{"compound": "single Co atom adsorbed on Mo(110) at a biaxial strain of −1.5%", "method": "transition-state theory on RPBE with r²SCAN+rVV10's prefactor", "remark": "not checked against measurements; functionals disagree on its spin", "rate per path of hopping in the easiest direction (25 °C) [s⁻¹]": 73000, "rate per path of hopping in the easiest direction (100 °C) [s⁻¹]": 2.4e+06, "rate per path of hopping in the easiest direction (250 °C) [s⁻¹]": 1.3e+08, "rate per path of hopping in the easiest direction (400 °C) [s⁻¹]": 1.2e+09}
{"compound": "cleavage of the Zr–O bond by aqueous F⁻ in the Zr(OH)₂F-OZr(OH)₃ cluster model of ZrO₂", "system": "3 additional explicit water molecules, 1 M etchant, pathway in which the metal first binds the incoming group", "method": "PBE0-D3(BJ)/SMD//B3LYP-D4", "remark": "this method missed its lab check; the metal has fewer neighbors than in many solids, so may react far more easily than its film; the metal may hold too few waters; ωB97M-V's barriers on metals are below measured ones; forms with a further bridge, which can be much lower, were left out", "Gibbs energy barrier at 25 °C (largest rise from the reactants or any minimum reached first) [kJ/mol]": 50.8, "log10 of the Eyring rate per bond in s⁻¹ (25 °C, 1 mol/L of etchant)": 3.9}
{"compound": "gas-phase reaction Ga(iPr)Cl2 → GaHCl2 + propene", "method": "CCSD(T)//PBE0-D3(BJ)", "remark": "not checked against measurements", "reaction enthalpy at 298 K [kJ/mol]": 110.7}
{"compound": "cerium-doped HfO₂ in the polar Pca2_1 phase, Ce on 9.38% of cation sites", "system": "stress-free, one SQS (Hf₂₉Ce₃O₆₄), homogeneous switching, polar layers become spacers and spacers become polar", "method": "r2SCAN", "remark": "not checked against measurements", "energy of the reversed state relative to the start, with the dopants left in place [meV per formula unit]": -0.1, "spontaneous polarization (half the charge switched along c) [μC/cm²]": 48.0}
{"compound": "added La atom in a-SiO₂", "system": "average of the lowest-energy sites of the cells", "method": "r²SCAN+rVV10 on r²SCAN geometries", "remark": "not checked against measurements; a learned potential made the glass", "transition level above valence band (+3/+1) [eV]": 2.49, "transition level above valence band (+1/0) [eV]": 4.76}
{"compound": "initially bare α-Al2O3(0001), after adsorbing 0.7 HF per nm²", "system": "1.37 nm² cell", "method": "r²SCAN+rVV10", "remark": "from a provisional projection", "mean H-O ICOHP (added H bonded to 1 O) [eV]": -9.08, "mean H-O bond order ICOBI (added H bonded to 1 O)": 0.77}
{"compound": "amorphous oxide with a metal composition of In:Ga:Zn = 1:1:2", "system": "Zn atom (neighbours O at 1.86, 1.94 and 2.24 Å; H at 1.69 Å; nearest metal Ga at 2.77 Å; 1.69 Å from the defect) at an O vacancy holding one H (charge 0; as H on metal; the missing O was bonded to 1 In and 3 Zn; nearest metals Zn at 1.7 Å, In at 1.9 Å, Zn at 2.1 Å, Zn at 2.6 Å and Zn at 3.5 Å)", "method": "LAK on r²SCAN geometries", "remark": "not checked against measurements; a learned potential made the glass; it may ionize in a larger cell; the isotropic part lacks core polarization; this form is never the stable one in HSE06", "isotropic ⁶⁷Zn hyperfine coupling [MHz]": -24.5, "principal ⁶⁷Zn hyperfine value (smallest in size) [MHz]": -18.5, "principal ⁶⁷Zn hyperfine value (middle in size) [MHz]": -25.2, "principal ⁶⁷Zn hyperfine value (largest in size) [MHz]": -29.8}
{"compound": "CuCl₂ surface with (001) orientation", "system": "reaction Cu* + Cl* + Hacac(g) → Cu(acac)* + HCl(g) at a top Cu atom (originally bonded to 4 Cl), surface unit cell of 1.67 nm²", "method": "r²SCAN+rVV10", "remark": "not checked against measurements; a lower magnetic state may exist", "reaction energy of the ligand's uptake [eV]": 1.13}
{"compound": "WAl₅", "space_group": "P6₃22", "system": "(101̄1) surface, outer planes as cut: Al/Al/Al/Al at depths of 0.0/0.3/0.6/1.0 Å, number 1 by rising energy of 3 such terminations, which differ deeper down", "method": "rev-vdW-DF2", "remark": "not checked against measurements", "surface energy (at mid-range chemical potentials) [J/m²]": 1.59, "surface energy (Al-poor limit) [J/m²]": 1.67, "surface energy (Al-rich limit) [J/m²]": 1.52}
{"compound": "Si₂Cl₆(ads) → 2 SiCl₃(ads) on CoSi(100) with Co/Si termination", "method": "harmonic transition-state theory on optB88-vdW//rev-vdW-DF2", "remark": "the same calculation in rev-vdW-DF2 missed its lab check on barriers", "log10 of the forward rate constant in s⁻¹ (200 °C)": 10.1, "log10 of the forward rate constant in s⁻¹ (300 °C)": 10.7, "log10 of the forward rate constant in s⁻¹ (400 °C)": 11.1, "log10 of the backward rate constant in s⁻¹ (300 °C, per site at unit coverages)": -0.3, "log10 of the reaction probability per collision from the gas (300 °C)": 0.0}
{"compound": "AlClI2 adsorbed on Al/Ir-terminated IrAl(110)", "method": "rev-vdW-DF2", "zero-point energy change on adsorption [eV]": 0.01, "net Bader charge on the adsorbate [e]": 0.41, "work function change on adsorption (one adsorbate per 1.02 nm²) [eV]": 0.12, "highest harmonic wavenumber of the adsorbate [cm-1]": 527}
{"compound": "4H-SiC", "system": "Li at the Si position (Li_Si), 4H phase, silicon k position, net charge -3 on the defect", "method": "r2SCAN", "distance from Li to C (the 3 nearest C) [Å]": 2.04, "stretching force constant between Li and C (the 3 nearest C) [eV/Å²]": 3.2, "distance from Li to C (the 4th nearest C) [Å]": 2.07, "stretching force constant between Li and C (the 4th nearest C) [eV/Å²]": 2.8}
{"compound": "a-SiO₂ surface at a coverage of 4.1 OH/nm²", "system": "band of the symmetric C-H stretch of CH2 bonded to C and Si (one mode per cell) at the reacting site after the step O-H* + Si(nPr)(OMe)3 → O-Si(nPr)(OMe)2* + MeOH, 1.5 nm² supercell", "method": "r²SCAN+rVV10", "remark": "not checked against measurements; one small patch, and a learned potential made the glass; the product may have lower forms", "infrared intensity (per cell, field normal to the surface) [km/mol]": 0.1}
{"compound": "removal of NH₃ from gaseous Ru(CO)₃(NH₃) to leave Ru(CO)₃", "method": "r²SCAN-D4//ωB97X-D3(BJ)", "remark": "not checked against measurements", "bond dissociation energy at 0 K [eV]": 1.49}
{"compound": "transition state of the gas-phase ligand exchange WH2Cp2 + AlH3 → WH3Cp + AlH2Cp", "system": "2-step reaction in the singlet state, step 1", "method": "ωB97X-D3(BJ)", "W-C distance (bond that the reaction breaks) [Å]": 2.20, "W-C Mayer bond order (bond that the reaction breaks)": 2.52, "Al-H distance (bond that the reaction breaks) [Å]": 1.61, "Al-H Mayer bond order (bond that the reaction breaks)": 0.70, "W-H distance (bond that the reaction forms) [Å]": 2.39, "W-H Mayer bond order (bond that the reaction forms)": 0.19}
{"compound": "gas-phase dissociative ionization e⁻ + RuEt(CO) → Ru(CO) + C2H5⁺ + 2 e⁻", "method": "B2GP-PLYP-D3(BJ)//ωB97X-D3(BJ)", "remark": "not checked against measurements", "thermochemical threshold energy at 0 K [eV]": 10.60}
{"compound": "Si-doped wurtzite AlN with Si on 18.8% of cation sites and charge-compensating vacancies on 6.25% of cation sites", "system": "fully relaxed, single Al₃₆Si₉N₄₈ SQS", "method": "r²SCAN+rVV10", "effective coordination number of Al": 3.9, "mean bond length of Al [Å]": 1.882, "effective coordination number of Si": 3.8, "mean bond length of Si [Å]": 1.752, "effective coordination number of N": 3.6, "mean bond length of N [Å]": 1.848}
{"compound": "Ir(111) with its terrace covered by 1.0 F per nm²", "system": "etch step *IrF4 + *F → IrF5(g) (the Ir is an adatom, and takes F from the terrace), surface unit cell of 1.02 nm²", "method": "RPBE//r²SCAN+rVV10", "remark": "not checked against measurements; other bonds change too", "reaction energy (to the adsorbed products, before desorption) [eV]": 0.51}
{"compound": "Hf2Si", "space_group": "I4/mcm", "system": "Hf on Si's site paired with one Si vacancy", "method": "r2SCAN", "remark": "not checked against measurements", "migration volume (along c) [Å³]": 6.0, "Vineyard attempt frequency (along c) [THz]": 93, "magnitude of the saddle's imaginary frequency (along c) [THz]": 5.6}
{"compound": "RhAl", "space_group": "Pm3̄m", "system": "H atoms randomly occupying interstitial sites, 6.1 for every 100 atomic sites of the perfect crystal", "method": "PBEsol", "density [g/cm³]": 8.05, "volume change from the perfect crystal with as many sites (uncertain by 0.5 points or more) [%]": 2.3}
{"compound": "Sn + Lu system (two neutral atoms in free space)", "system": "pair energy minus the sum of the isolated-atom energies, lowest state found", "method": "scalar-relativistic LDA", "remark": "not checked against measurements", "interaction energy (1.5 Å apart) [eV]": 31.77, "interaction energy (1.6 Å apart) [eV]": 20.60, "interaction energy (1.8 Å apart) [eV]": 8.053, "interaction energy (2 Å apart) [eV]": 2.306, "interaction energy (2.2 Å apart) [eV]": -0.770, "interaction energy (2.4 Å apart) [eV]": -2.190}
{"compound": "silicon impurity at the (101̄3)[12̄10] symmetric tilt boundary in hexagonal close-packed ruthenium", "system": "1 solute atom per 0.67 nm²", "method": "PBEsol", "remark": "only its sign in r2SCAN was checked against measurements", "Rice-Wang change in the work of separation per solute atom (negative if embrittling) (solute at its most stable site on either fracture surface) [eV]": -0.90}
{"compound": "polar orthorhombic (Pca21) HfO₂ with La on 3.12% of the cation sites and Ta on 3.12% of the cation sites", "system": "zero pressure, single Hf₃₀LaTaO₆₄ SQS realization, uniform (no nucleation or domain walls) switching via Pbcm with through-plane O displacement past the cations", "method": "r²SCAN+rVV10", "remark": "this method missed its lab check; real films switch at far lower fields", "intrinsic coercive field from the path's steepest slope (forward) [MV/cm]": 17.8, "intrinsic coercive field from the path's steepest slope (backward) [MV/cm]": 18.5}
{"compound": "zinc-blende GaAs", "space_group": "F-43m", "system": "Bi on Ga's site", "method": "r2SCAN", "distance from the Bi atom to its nearest neighbour, As (charge 0) [Å]": 2.74, "displacement of the Bi atom from the lattice site (charge 0) [Å]": 0.45}